{"compound": "cobalt silicide Co2Si", "space_group": "P-62m, no. 189", "method": "DFT-PBEsol", "DOS near EF (about ±0.2 eV) [states/eV per atom]": 0.897, "spin polarization near the Fermi level [%]": -48.11, "largest local magnetic moment (spin contribution) [μ_B]": 1.055}
{"compound": "InAlGa2Sb4", "space_group": "Amm2", "method": "DFT (LDA)", "atomic volume [A^3/atom]": 29.1}
{"compound": "KLiCdS2", "space_group": "P2/c", "method": "DFT (r2SCAN)", "formation enthalpy [eV atom⁻¹]": -1.12}
{"compound": "tin lead telluride Sn5PbTe6", "space_group": "P-31m, no. 162", "method": "PET-OMat-S (machine-learned potential)", "isotropic shear modulus μ (Hill approximation) [GPa]": 17.51, "Young's modulus E in the Hill approximation [GPa]": 45.11, "ω_max(Γ) of the simulation cell [cm-1]": 121.1, "excess enthalpy over a mechanical mixture of P63/mmc PbTe and P63/mmc SnTe [meV/atom]": 1.488, "Voigt-Reuss-Hill Poisson ratio ν_VRH": 0.288, "aggregate compressional wave velocity VP [km s⁻¹]": 3.034}
{"compound": "rock salt ScSe", "system": "+1.5% biaxial strain in the (110) plane, other dimensions held", "method": "DFT (r2SCAN)", "remark": "without LO-TO splitting", "top zone-centre optical mode [cm-1]": 228}
{"compound": "Ti6PdPb intermetallic", "space_group": "Pm-3, no. 200", "method": "DFT (r2SCAN)", "aggregate compressional wave velocity VP [km s⁻¹]": 5.475, "polycrystalline transverse sound velocity [km s⁻¹]": 3.018, "Debye temperature (elastic) [K]": 388.1}
{"compound": "anti-rutile Ti2N", "method": "HISS", "DOS near EF (about ±0.2 eV) [states/eV per atom]": 0.338}
{"compound": "MnTiF6", "space_group": "Fm-3m", "system": "-2% uniaxial strain along [111]", "method": "hybrid DFT (HSE06)", "net magnetization [μB/atom]": 0.62}